First-principles data

Ba2WS4Cl2 in C2 by r2SCAN+rVV10 → net moment 0.00 μB per atom
cubic tin(II) tungstate by PBE0 → net moment 0.00 μB per atom